Sr2FeAl3O8 (P21) by HSE06 → magnitude of the largest Fe magnetic moment within atomic spheres 3.80 μ_B, magnitude of the largest O magnetic moment within atomic spheres 0.16 μ_B
HgPdIr2O6 (Cmmm, #65), 193Ir Mössbauer spectrum by r²SCAN → Ir isomer shift δ (vs. Ir metal) -0.89 mm/s